Relaxed structures from a DFT study of Ti at the Σ9 (221)[1-10] symmetric tilt grain boundary in bcc W

They can include metastable forms and reference structures, such as a clean host or a free molecule. Learned potentials proposed many of the starting structures, and made any amorphous part.

A periodic cell (TiW147), relaxed in r2SCAN with the first 21 atoms held:
148
Lattice="11.2041 -6.7224 0 2.2408 6.7224 0 0 0 26.5355" pbc="T T T"
W 1.91 5.359 0.005
W 10.333 -1.673 0.232
W 1.039 2.964 0.796
W 5.699 3 0.773
W 7.982 -3.824 0.975
W 3.435 1.227 1.162
W 10.158 -5.342 1.298
W 7.951 1.396 1.281
W 1.156 0.064 1.926
W 5.783 0.05 1.89
W 12.121 0.029 24.604
W 3.322 0.076 24.6
W 5.559 1.39 25.25
W 9.988 1.42 25.211
W 1.021 1.227 25.325
W 9.931 -3.832 25.562
W 7.912 2.999 25.694
W 3.281 2.976 25.755
W 7.577 -1.688 26.28
W 4.79 -1.349 26.514
W 4.476 5.327 26.528
W 10.197 0.084 2.022
W 3.471 -1.499 2.436
W 7.996 -1.498 2.436
W 12.375 -1.505 2.511
W 3.443 3.731 2.735
W 5.719 -2.991 2.808
W 10.176 -3.003 2.936
W 5.687 2.248 3.424
W 7.944 -4.49 3.537
W 1.224 2.248 3.465
W 10.194 -5.963 4.037
W 3.461 0.766 3.952
W 7.94 0.767 3.998
W 5.709 -0.762 4.498
W 3.46 5.953 4.519
W 10.182 -0.755 4.58
W 5.699 4.471 5.013
W 12.425 -2.25 5.069
W 7.943 -2.237 5.055
W 3.458 2.992 5.526
W 7.938 2.989 5.538
W 10.19 -3.733 5.601
W 1.228 1.498 6.107
W 5.695 1.493 6.065
W 10.185 1.5 6.128
W 3.458 -0.002 6.594
W 7.94 -0.006 6.629
W 12.432 -0.001 6.657
W 5.699 -1.507 7.131
W 3.461 5.223 7.142
W 10.186 -1.499 7.186
W 7.939 -3.003 7.718
W 12.428 -2.992 7.718
W 5.697 3.731 7.652
W 10.188 -4.474 8.237
W 3.463 2.244 8.195
W 7.935 2.234 8.183
W 5.692 0.738 8.679
W 1.236 0.773 8.737
W 10.182 0.756 8.746
W 3.465 -0.762 9.223
W 7.933 -0.788 9.257
W 12.431 -0.754 9.291
W 3.456 4.502 9.747
W 5.694 -2.26 9.763
W 10.184 -2.263 9.818
W 5.689 2.996 10.31
W 7.925 -3.752 10.484
W 1.247 3.009 10.47
W 7.886 1.481 10.735
W 10.207 -5.213 10.821
W 3.517 1.501 10.812
W 5.672 -0.092 11.271
W 10.125 -0.075 11.332
W 1.326 -0.034 11.337
W 3.458 -1.43 11.946
W 7.886 -1.386 11.981
W 12.43 -1.227 12.058
W 3.514 3.821 12.308
W 5.543 -2.992 12.429
W 10.168 -2.974 12.49
W 5.863 1.727 12.998
W 8.653 1.354 13.246
W 11.542 -5.357 13.274
W 8.969 -5.325 13.259
W 3.108 1.631 13.491
W 7.755 -2.995 14.041
W 12.414 -2.965 14.059
W 5.461 3.832 14.264
W 10.013 -1.227 14.434
W 5.493 -1.386 14.554
W 3.292 5.349 14.58
W 12.291 -0.058 15.191
W 7.669 -0.045 15.157
W 3.255 -0.092 15.307
W 5.452 1.512 15.704
W 9.972 1.505 15.706
W 1.08 1.515 15.778
W 10.006 -3.726 16.003
W 7.734 2.992 16.071
W 3.266 3.008 16.205
W 7.759 -2.242 16.69
W 12.222 -2.242 16.733
Ti 5.506 4.498 16.814
W 9.986 -0.761 17.219
W 5.516 -0.756 17.269
W 3.245 5.978 17.309
W 9.991 -5.95 17.784
W 3.265 0.753 17.849
W 7.733 0.764 17.764
W 7.749 -4.466 18.283
W 5.503 2.239 18.333
W 1.021 2.259 18.339
W 5.504 -2.981 18.8
W 9.988 -2.989 18.793
W 3.263 3.742 18.863
W 7.753 -1.489 19.334
W 3.262 -1.489 19.404
W 12.216 -1.494 19.376
W 1.013 0.007 19.926
W 5.509 0.017 19.895
W 9.988 0.006 19.858
W 9.987 -5.22 20.408
W 7.749 1.51 20.399
W 3.257 1.507 20.457
W 7.749 -3.728 20.919
W 1.019 2.996 20.985
W 5.509 3.008 20.986
W 5.514 -2.231 21.45
W 9.983 -2.241 21.463
W 3.257 4.478 21.505
W 7.755 -0.735 21.944
W 3.267 -0.754 22.008
W 12.208 -0.773 22.004
W 5.511 0.792 22.521
W 9.982 0.762 22.488
W 1.017 0.755 22.557
W 9.99 -4.504 23.011
W 7.753 2.265 23.029
W 3.264 2.264 23.084
W 7.758 -2.994 23.576
W 12.2 -3.009 23.737
W 5.523 3.756 23.75
W 5.564 -1.478 24.002
W 9.928 -1.505 24.082
W 3.241 5.214 24.085
W 7.77 0.103 24.531

A periodic cell (TiW147), relaxed in r2SCAN with the first 21 atoms held:
148
Lattice="11.2041 -6.7224 0 2.2408 6.7224 0 0 0 26.5355" pbc="T T T"
W 1.91 5.359 0.005
W 10.333 -1.673 0.232
W 1.039 2.964 0.796
W 5.699 3 0.773
W 7.982 -3.824 0.975
W 3.435 1.227 1.162
W 10.158 -5.342 1.298
W 7.951 1.396 1.281
W 1.156 0.064 1.926
W 5.783 0.05 1.89
W 12.121 0.029 24.604
W 3.322 0.076 24.6
W 5.559 1.39 25.25
W 9.988 1.42 25.211
W 1.021 1.227 25.325
W 9.931 -3.832 25.562
W 7.912 2.999 25.694
W 3.281 2.976 25.755
W 7.577 -1.688 26.28
W 4.79 -1.349 26.514
W 4.476 5.327 26.528
W 10.194 0.085 2.021
W 3.469 -1.498 2.436
W 7.993 -1.498 2.436
W 12.372 -1.504 2.511
W 3.44 3.731 2.737
W 5.716 -2.99 2.807
W 10.171 -3.002 2.936
W 5.683 2.248 3.423
W 7.938 -4.488 3.537
W 1.219 2.249 3.463
W 10.188 -5.962 4.035
W 3.457 0.767 3.95
W 7.935 0.769 3.999
W 5.704 -0.76 4.497
W 3.454 5.955 4.517
W 10.174 -0.753 4.58
W 5.693 4.473 5.013
W 7.935 -2.235 5.055
W 12.416 -2.248 5.067
W 3.451 2.995 5.522
W 7.93 2.992 5.539
W 10.182 -3.731 5.6
W 1.22 1.501 6.103
W 5.686 1.496 6.064
W 10.176 1.503 6.128
W 3.45 0.001 6.588
W 7.932 -0.003 6.629
W 12.42 0.002 6.653
W 5.691 -1.504 7.13
W 3.449 5.223 7.137
W 10.174 -1.496 7.186
W 7.928 -2.999 7.72
W 12.415 -2.99 7.715
W 5.687 3.734 7.652
W 10.176 -4.469 8.235
W 3.45 2.245 8.198
W 7.926 2.236 8.183
W 5.683 0.743 8.674
W 1.219 0.774 8.725
W 10.168 0.762 8.749
W 3.449 -0.76 9.211
W 7.922 -0.784 9.261
W 12.412 -0.754 9.284
W 3.442 4.504 9.744
W 5.681 -2.259 9.764
W 10.167 -2.258 9.819
W 5.676 2.997 10.311
W 7.911 -3.749 10.495
W 1.233 3.009 10.472
W 7.867 1.489 10.741
W 10.194 -5.214 10.811
W 3.491 1.503 10.794
W 5.635 -0.1 11.258
W 10.112 -0.066 11.341
W 1.298 -0.045 11.307
W 3.438 -1.425 11.937
W 7.863 -1.354 11.996
W 12.416 -1.231 12.057
W 3.52 3.799 12.288
W 5.532 -2.984 12.432
W 10.169 -2.961 12.485
W 5.96 1.613 13.057
W 8.683 1.371 13.248
W 11.558 -5.363 13.255
W 9.005 -5.32 13.26
Ti 3.164 1.644 13.517
W 7.768 -2.985 14.037
W 12.402 -2.967 14.054
W 5.481 3.8 14.222
W 10.027 -1.222 14.436
W 5.504 -1.368 14.539
W 3.304 5.326 14.562
W 12.315 -0.062 15.193
W 7.682 -0.038 15.162
W 3.261 -0.075 15.295
W 5.468 1.512 15.732
W 9.995 1.507 15.703
W 1.09 1.519 15.769
W 10.015 -3.725 16.009
W 7.746 3.003 16.074
W 3.282 3.017 16.225
W 7.769 -2.24 16.692
W 12.233 -2.237 16.735
W 5.519 4.507 16.795
W 9.999 -0.759 17.22
W 5.523 -0.758 17.267
W 3.262 5.972 17.305
W 9.998 -5.948 17.786
W 7.753 0.77 17.771
W 3.274 0.764 17.852
W 7.759 -4.465 18.282
W 5.518 2.245 18.333
W 1.029 2.256 18.336
W 5.519 -2.982 18.807
W 9.997 -2.986 18.795
W 3.268 3.741 18.867
W 7.762 -1.487 19.334
W 3.271 -1.493 19.393
W 12.228 -1.494 19.375
W 1.022 0.006 19.923
W 5.517 0.013 19.897
W 9.998 0.007 19.862
W 9.993 -5.219 20.409
W 7.756 1.511 20.401
W 3.267 1.504 20.454
W 7.757 -3.727 20.92
W 1.027 2.996 20.985
W 5.515 3.009 20.987
W 5.519 -2.229 21.451
W 9.99 -2.24 21.464
W 3.266 4.478 21.505
W 7.761 -0.735 21.946
W 3.271 -0.752 22.013
W 12.216 -0.772 22.006
W 5.516 0.792 22.525
W 9.987 0.763 22.489
W 1.021 0.757 22.558
W 9.995 -4.503 23.011
W 7.758 2.265 23.03
W 3.268 2.265 23.086
W 7.762 -2.993 23.577
W 12.204 -3.009 23.738
W 5.526 3.756 23.754
W 5.567 -1.478 24.004
W 9.931 -1.504 24.083
W 3.242 5.215 24.088
W 7.773 0.103 24.532

A periodic cell (TiW147), relaxed in r2SCAN with the first 21 atoms held:
148
Lattice="11.2041 -6.7224 0 2.2408 6.7224 0 0 0 26.5355" pbc="T T T"
W 1.91 5.359 0.005
W 10.333 -1.673 0.232
W 1.039 2.964 0.796
W 5.699 3 0.773
W 7.982 -3.824 0.975
W 3.435 1.227 1.162
W 10.158 -5.342 1.298
W 7.951 1.396 1.281
W 1.156 0.064 1.926
W 5.783 0.05 1.89
W 12.121 0.029 24.604
W 3.322 0.076 24.6
W 5.559 1.39 25.25
W 9.988 1.42 25.211
W 1.021 1.227 25.325
W 9.931 -3.832 25.562
W 7.912 2.999 25.694
W 3.281 2.976 25.755
W 7.577 -1.688 26.28
W 4.79 -1.349 26.514
W 4.476 5.327 26.528
W 10.194 0.085 2.021
W 3.468 -1.496 2.436
W 7.993 -1.497 2.436
W 12.37 -1.503 2.511
W 3.438 3.734 2.733
W 5.715 -2.988 2.806
W 10.171 -3.001 2.936
W 5.682 2.252 3.422
W 7.937 -4.486 3.537
W 1.217 2.251 3.463
W 3.455 0.771 3.949
W 10.186 -5.959 4.035
W 7.933 0.772 3.998
W 5.702 -0.756 4.497
W 3.452 5.958 4.517
W 10.172 -0.749 4.58
W 5.69 4.477 5.011
W 7.933 -2.231 5.056
W 12.415 -2.244 5.067
W 3.448 2.999 5.523
W 7.928 2.996 5.539
W 10.179 -3.727 5.6
W 1.215 1.505 6.102
W 5.684 1.5 6.061
W 10.175 1.507 6.128
W 3.446 0.006 6.59
W 7.928 0.004 6.63
W 12.418 0.007 6.655
W 5.686 -1.497 7.131
W 3.446 5.229 7.139
W 10.172 -1.491 7.186
W 7.924 -2.992 7.721
W 12.412 -2.984 7.717
W 5.685 3.74 7.652
W 10.172 -4.466 8.236
W 7.924 2.242 8.184
W 3.444 2.252 8.184
W 1.216 0.781 8.729
W 5.678 0.753 8.669
W 10.164 0.767 8.748
W 3.438 -0.751 9.215
W 7.922 -0.776 9.257
W 12.413 -0.746 9.29
W 3.439 4.51 9.748
W 10.165 -2.252 9.821
W 5.678 -2.237 9.767
W 5.67 3.011 10.296
W 7.906 -3.74 10.488
W 1.226 3.016 10.468
W 10.187 -5.206 10.818
W 3.492 1.512 10.783
W 7.855 1.504 10.75
W 5.644 -0.094 11.241
W 10.103 -0.063 11.334
W 1.298 -0.034 11.333
W 3.442 -1.418 11.955
W 7.861 -1.354 12.001
W 12.409 -1.214 12.061
W 3.503 3.795 12.326
W 5.53 -2.989 12.44
W 10.153 -2.961 12.491
Ti 5.849 1.609 13.015
W 8.952 -5.318 13.259
W 11.52 -5.342 13.267
W 8.656 1.363 13.266
W 3.038 1.579 13.444
W 7.753 -2.987 14.048
W 12.421 -2.951 14.054
W 5.456 3.782 14.227
W 10.026 -1.234 14.441
W 3.317 5.374 14.548
W 5.517 -1.413 14.569
W 7.685 -0.065 15.18
W 12.309 -0.055 15.187
W 3.301 -0.098 15.289
W 5.477 1.493 15.724
W 9.992 1.496 15.713
W 1.097 1.511 15.768
W 10.022 -3.734 16.002
W 7.741 2.982 16.075
W 3.287 3.004 16.191
W 7.779 -2.254 16.701
W 12.243 -2.247 16.726
W 5.516 4.487 16.793
W 10.007 -0.771 17.224
W 5.526 -0.773 17.275
W 3.27 5.963 17.296
W 10.005 -5.954 17.784
W 3.276 0.754 17.846
W 7.758 0.756 17.778
W 7.762 -4.475 18.285
W 1.036 2.249 18.331
W 5.517 2.235 18.319
W 5.521 -2.992 18.808
W 10.005 -2.995 18.794
W 3.271 3.732 18.862
W 7.767 -1.497 19.337
W 3.273 -1.503 19.392
W 12.234 -1.5 19.371
W 1.026 -0.001 19.921
W 5.517 0.004 19.898
W 10.003 -0.001 19.863
W 9.998 -5.225 20.408
W 3.271 1.498 20.45
W 7.756 1.504 20.4
W 7.76 -3.733 20.921
W 1.03 2.99 20.982
W 5.517 3.003 20.986
W 5.52 -2.234 21.45
W 9.994 -2.245 21.463
W 3.268 4.473 21.501
W 7.764 -0.74 21.947
W 3.273 -0.758 22.013
W 12.219 -0.777 22.004
W 5.517 0.787 22.524
W 9.989 0.759 22.489
W 1.024 0.752 22.556
W 9.997 -4.507 23.011
W 7.759 2.261 23.03
W 3.269 2.261 23.084
W 7.763 -2.996 23.577
W 12.206 -3.012 23.735
W 5.527 3.753 23.749
W 5.568 -1.48 24.003
W 9.933 -1.507 24.083
W 3.243 5.211 24.087
W 7.774 0.102 24.532

A slab (TiW147), relaxed in r2SCAN with the first 21 atoms held:
148
Lattice="11.2041 -6.7224 0 2.2408 6.7224 0 0 0 38.45" pbc="T T F"
W 12.135 0.045 17.846
W 3.333 0.087 17.829
W 10.001 1.436 18.449
W 5.567 1.406 18.485
W 1.035 1.242 18.561
W 9.951 -3.811 18.805
W 7.915 3.011 18.934
W 3.298 2.985 18.987
W 7.59 -1.7 19.504
W 4.804 -1.333 19.755
W 4.493 5.34 19.76
W 1.932 5.364 19.775
W 10.347 -1.648 20.003
W 5.712 3.011 20.547
W 1.056 2.975 20.565
W 7.99 -3.815 20.746
W 3.447 1.26 20.946
W 10.169 -5.329 21.072
W 7.964 1.414 21.062
W 1.169 0.076 21.694
W 5.792 0.073 21.661
Ti 10.005 0.842 6.381
W 1.022 0.884 6.511
W 5.526 0.886 6.507
W 10.036 -4.39 6.946
W 7.73 2.335 6.947
W 3.272 2.313 6.951
W 7.756 -2.963 7.402
W 12.235 -2.92 7.423
W 5.523 3.797 7.423
W 9.994 -1.466 7.898
W 5.521 -1.442 7.87
W 3.274 5.265 7.877
W 3.275 0.003 8.305
W 7.778 0.021 8.295
W 12.219 0.016 8.3
W 1.037 1.517 8.921
W 5.51 1.521 8.917
W 10 1.524 8.907
W 10.004 -3.718 9.438
W 3.275 3.002 9.441
W 7.754 3.005 9.432
W 7.753 -2.215 9.948
W 12.241 -2.226 9.965
W 5.518 4.502 9.96
W 5.515 -0.732 10.478
W 10.001 -0.733 10.482
W 3.276 5.986 10.49
W 10.006 -5.962 11.018
W 3.272 0.769 11.027
W 7.752 0.769 11.01
W 7.76 -4.462 11.536
W 1.037 2.261 11.582
W 5.512 2.268 11.576
W 5.515 -2.959 12.081
W 10.001 -2.967 12.084
W 3.275 3.758 12.106
W 3.272 -1.463 12.615
W 7.76 -1.467 12.588
W 12.242 -1.474 12.619
W 5.513 0.031 13.133
W 10.003 0.023 13.121
W 1.034 0.019 13.153
W 7.76 1.526 13.648
W 9.999 -5.214 13.661
W 3.273 1.514 13.684
W 7.76 -3.715 14.173
W 1.037 3.003 14.217
W 5.518 3.02 14.211
W 5.521 -2.214 14.691
W 9.999 -2.229 14.712
W 3.275 4.489 14.734
W 12.228 -0.763 15.246
W 3.276 -0.743 15.239
W 7.764 -0.722 15.195
W 9.994 0.775 15.737
W 1.031 0.767 15.789
W 5.523 0.805 15.757
W 10.007 -4.492 16.256
W 3.277 2.276 16.313
W 7.761 2.278 16.272
W 7.768 -2.974 16.821
W 12.219 -2.994 16.982
W 5.532 3.773 16.986
W 5.569 -1.461 17.241
W 9.941 -1.486 17.325
W 3.254 5.229 17.32
W 7.78 0.114 17.777
W 10.209 0.098 21.805
W 3.485 -1.486 22.21
W 8.002 -1.487 22.208
W 12.388 -1.497 22.283
W 3.458 3.743 22.512
W 5.73 -2.977 22.588
W 10.187 -2.992 22.704
W 1.236 2.255 23.237
W 5.703 2.262 23.205
W 7.953 -4.476 23.312
W 3.476 0.779 23.727
W 10.206 -5.951 23.806
W 7.95 0.782 23.776
W 5.72 -0.745 24.271
W 10.19 -0.74 24.346
W 3.474 5.962 24.287
W 7.957 -2.214 24.819
W 12.433 -2.238 24.827
W 5.713 4.486 24.782
W 3.473 3.007 25.296
W 7.95 3.012 25.315
W 10.199 -3.714 25.361
W 5.712 1.521 25.838
W 1.238 1.516 25.859
W 10.193 1.518 25.89
W 3.475 0.019 26.358
W 7.95 0.019 26.392
W 12.439 0.018 26.404
W 5.71 -1.474 26.886
W 3.474 5.239 26.888
W 10.197 -1.488 26.962
W 5.71 3.748 27.44
W 7.953 -2.98 27.483
W 12.438 -2.983 27.474
W 10.195 -4.475 28.005
W 3.478 2.247 27.972
W 7.948 2.251 27.983
W 10.184 0.749 28.546
W 1.238 0.756 28.505
W 5.715 0.76 28.502
W 3.472 -0.734 29.019
W 7.949 -0.745 29.041
W 12.44 -0.738 29.047
W 5.703 -2.218 29.545
W 3.479 4.5 29.547
W 10.199 -2.258 29.691
W 7.959 -3.717 30.136
W 1.236 2.996 30.126
W 5.704 2.987 30.152
W 10.195 -5.201 30.551
W 3.477 1.53 30.597
W 7.951 1.544 30.596
W 1.218 0.058 31.037
W 5.722 0.055 31.036
W 10.195 0.067 31.041
W 3.463 -1.411 31.512
W 7.915 -1.396 31.494
W 12.49 -1.409 31.505
W 5.709 -2.862 31.947
W 3.469 3.865 31.957

A slab (TiW148), relaxed in r2SCAN with the first 21 atoms held:
149
Lattice="11.2041 -6.7224 0 2.2408 6.7224 0 0 0 38.45" pbc="T T F"
W 12.135 0.045 17.846
W 3.333 0.087 17.829
W 10.001 1.436 18.449
W 5.567 1.406 18.485
W 1.035 1.242 18.561
W 9.951 -3.811 18.805
W 7.915 3.011 18.934
W 3.298 2.985 18.987
W 7.59 -1.7 19.504
W 4.804 -1.333 19.755
W 4.493 5.34 19.76
W 1.932 5.364 19.775
W 10.347 -1.648 20.003
W 5.712 3.011 20.547
W 1.056 2.975 20.565
W 7.99 -3.815 20.746
W 3.447 1.26 20.946
W 10.169 -5.329 21.072
W 7.964 1.414 21.062
W 1.169 0.076 21.694
W 5.792 0.073 21.661
W 1.036 0.881 6.504
W 5.515 0.884 6.501
W 10.002 0.883 6.494
W 10.001 -4.416 6.941
W 3.276 2.309 6.943
W 7.758 2.307 6.937
W 7.758 -2.925 7.416
W 12.24 -2.926 7.423
W 5.514 3.797 7.422
W 5.514 -1.459 7.867
W 9.999 -1.458 7.864
W 3.274 5.261 7.872
W 3.274 0.007 8.295
W 7.757 0.008 8.289
W 12.24 0.005 8.293
W 1.035 1.517 8.916
W 5.513 1.52 8.912
W 9.998 1.518 8.907
W 10.001 -3.722 9.435
W 3.275 3.001 9.441
W 7.757 3.002 9.432
W 7.758 -2.221 9.946
W 12.24 -2.225 9.96
W 5.512 4.502 9.957
W 5.514 -0.733 10.476
W 10.002 -0.737 10.473
W 3.276 5.986 10.486
W 10.001 -5.958 11.014
W 3.272 0.768 11.024
W 7.757 0.769 11.007
W 7.76 -4.46 11.562
W 1.038 2.26 11.58
W 5.513 2.267 11.574
W 5.514 -2.958 12.08
W 10.003 -2.968 12.087
W 3.275 3.757 12.104
W 3.272 -1.465 12.612
W 7.761 -1.462 12.592
W 12.242 -1.474 12.616
W 5.513 0.031 13.131
W 10.004 0.022 13.123
W 1.032 0.018 13.15
W 10.003 -5.216 13.664
W 3.273 1.513 13.682
W 7.755 1.525 13.653
W 7.76 -3.716 14.171
W 1.037 3.003 14.216
W 5.517 3.02 14.21
W 5.52 -2.214 14.691
W 10 -2.23 14.713
W 3.275 4.488 14.733
W 12.229 -0.764 15.246
W 3.275 -0.743 15.237
W 7.763 -0.725 15.194
W 9.993 0.774 15.737
W 1.032 0.766 15.789
W 5.522 0.804 15.758
W 10.006 -4.492 16.255
W 3.277 2.277 16.312
W 7.761 2.277 16.271
W 7.767 -2.974 16.823
W 12.218 -2.994 16.982
W 5.532 3.773 16.986
W 5.568 -1.461 17.241
W 9.941 -1.487 17.325
W 3.254 5.229 17.32
W 7.78 0.114 17.778
W 10.208 0.099 21.802
W 3.483 -1.487 22.211
W 8.001 -1.486 22.205
W 12.389 -1.495 22.28
W 3.457 3.742 22.515
W 5.729 -2.976 22.59
W 10.187 -2.99 22.704
W 1.236 2.256 23.235
W 5.702 2.261 23.204
W 7.952 -4.474 23.309
W 3.477 0.779 23.728
W 10.205 -5.95 23.807
W 7.95 0.782 23.778
W 5.719 -0.744 24.273
W 10.19 -0.738 24.345
W 3.474 5.963 24.289
W 7.954 -2.216 24.822
W 12.434 -2.237 24.828
W 5.712 4.487 24.785
W 3.474 3.006 25.292
W 7.947 3.013 25.312
W 10.199 -3.715 25.358
W 5.708 1.522 25.843
W 1.242 1.516 25.863
W 10.191 1.52 25.898
W 3.474 0.02 26.361
W 7.947 0.024 26.393
W 12.44 0.02 26.405
W 5.706 -1.475 26.89
W 10.196 -1.48 26.95
W 3.477 5.239 26.893
W 5.71 3.748 27.443
W 7.944 -2.97 27.47
W 12.446 -2.981 27.463
W 10.197 -4.474 27.995
W 3.476 2.245 27.977
W 7.949 2.251 27.988
W 1.236 0.755 28.512
W 5.713 0.76 28.506
W 10.187 0.766 28.532
W 3.471 -0.74 29.025
W 7.947 -0.736 29.04
W 12.442 -0.736 29.043
W 5.705 -2.221 29.553
W 10.196 -2.217 29.573
W 3.475 4.498 29.551
W 7.971 -3.718 30.178
W 1.215 2.998 30.172
W 5.712 2.987 30.16
W 10.191 -5.206 30.582
W 3.473 1.526 30.595
W 7.953 1.542 30.602
W 5.719 0.055 31.047
W 10.191 0.021 31.077
W 1.229 0.06 31.053
W 3.468 -1.427 31.519
W 7.921 -1.405 31.526
W 12.476 -1.408 31.532
W 5.718 -2.858 31.966
W 3.465 3.863 31.964
Ti 10.199 -2.896 32.096

A slab (TiW147), relaxed in r2SCAN with the first 21 atoms held:
148
Lattice="11.2041 -6.7224 0 2.2408 6.7224 0 0 0 38.45" pbc="T T F"
W 12.135 0.045 17.846
W 3.333 0.087 17.829
W 10.001 1.436 18.449
W 5.567 1.406 18.485
W 1.035 1.242 18.561
W 9.951 -3.811 18.805
W 7.915 3.011 18.934
W 3.298 2.985 18.987
W 7.59 -1.7 19.504
W 4.804 -1.333 19.755
W 4.493 5.34 19.76
W 1.932 5.364 19.775
W 10.347 -1.648 20.003
W 5.712 3.011 20.547
W 1.056 2.975 20.565
W 7.99 -3.815 20.746
W 3.447 1.26 20.946
W 10.169 -5.329 21.072
W 7.964 1.414 21.062
W 1.169 0.076 21.694
W 5.792 0.073 21.661
W 1.036 0.881 6.504
W 5.516 0.884 6.501
W 10.002 0.884 6.494
W 10.002 -4.416 6.941
W 3.276 2.309 6.943
W 7.759 2.307 6.937
W 7.758 -2.925 7.416
W 12.241 -2.926 7.423
W 5.515 3.797 7.422
W 5.515 -1.459 7.867
W 10 -1.458 7.864
W 3.274 5.261 7.872
W 3.275 0.007 8.295
W 7.758 0.008 8.289
W 12.241 0.005 8.293
W 1.036 1.517 8.916
W 5.514 1.521 8.912
W 9.999 1.518 8.907
W 10.001 -3.722 9.435
W 3.275 3.001 9.441
W 7.757 3.003 9.432
W 7.759 -2.221 9.946
W 12.241 -2.224 9.96
W 5.513 4.502 9.957
W 5.514 -0.733 10.476
W 10.003 -0.737 10.473
W 3.276 5.986 10.486
W 10.002 -5.958 11.014
W 3.273 0.768 11.024
W 7.757 0.769 11.007
W 7.761 -4.46 11.562
W 1.038 2.26 11.58
W 5.514 2.267 11.574
W 5.514 -2.957 12.08
W 10.003 -2.967 12.087
W 3.275 3.757 12.104
W 3.272 -1.465 12.612
W 7.762 -1.462 12.592
W 12.242 -1.474 12.616
W 5.513 0.031 13.131
W 10.004 0.022 13.123
W 1.033 0.019 13.15
W 10.004 -5.216 13.664
W 3.273 1.513 13.682
W 7.756 1.525 13.653
W 7.76 -3.716 14.172
W 1.038 3.003 14.216
W 5.517 3.02 14.21
W 5.52 -2.213 14.691
W 10 -2.23 14.713
W 3.275 4.488 14.733
W 12.229 -0.764 15.246
W 3.276 -0.743 15.237
W 7.764 -0.724 15.194
W 9.994 0.774 15.737
W 1.032 0.766 15.789
W 5.522 0.804 15.758
W 10.007 -4.491 16.255
W 3.277 2.277 16.312
W 7.762 2.277 16.271
W 7.767 -2.975 16.823
W 12.218 -2.994 16.982
W 5.532 3.773 16.986
W 5.568 -1.461 17.241
W 9.942 -1.487 17.325
W 3.254 5.229 17.32
W 7.78 0.114 17.778
W 10.209 0.098 21.805
W 3.484 -1.486 22.208
W 8.002 -1.488 22.207
W 12.388 -1.496 22.283
W 3.458 3.744 22.513
W 5.729 -2.976 22.589
W 10.188 -2.992 22.706
W 1.238 2.257 23.236
W 5.702 2.263 23.206
W 7.953 -4.476 23.311
W 3.476 0.781 23.729
W 10.207 -5.951 23.807
W 7.95 0.782 23.776
W 5.719 -0.745 24.27
W 10.191 -0.74 24.346
W 3.476 5.963 24.286
W 7.957 -2.213 24.819
W 12.437 -2.237 24.834
W 5.708 4.488 24.786
W 3.472 3.009 25.3
W 7.951 3.013 25.312
W 10.2 -3.713 25.36
W 5.712 1.522 25.836
W 1.237 1.51 25.864
W 10.193 1.519 25.887
W 3.473 0.02 26.361
W 7.95 0.021 26.39
W 12.44 0.017 26.404
W 5.709 -1.472 26.885
W 3.474 5.238 26.916
W 10.197 -1.486 26.96
W 5.717 3.744 27.436
W 7.952 -2.98 27.481
W 12.434 -2.982 27.474
W 10.196 -4.475 28.006
W 3.477 2.25 27.965
W 7.948 2.251 27.98
W 10.19 0.749 28.544
W 1.233 0.761 28.503
W 5.714 0.76 28.495
W 3.475 -0.728 29.018
W 7.948 -0.743 29.038
W 12.437 -0.736 29.05
W 5.704 -2.219 29.541
W 3.485 4.506 29.546
W 10.189 -2.259 29.685
W 7.961 -3.721 30.134
W 1.255 3.011 30.13
W 5.683 3 30.152
W 10.203 -5.189 30.548
W 3.47 1.518 30.561
W 7.949 1.547 30.591
W 5.716 0.063 31.032
W 10.2 0.066 31.039
W 1.219 0.021 31.051
W 3.497 -1.387 31.514
W 7.91 -1.39 31.487
W 12.459 -1.392 31.492
W 5.694 -2.86 31.94
Ti 3.492 3.818 32.065
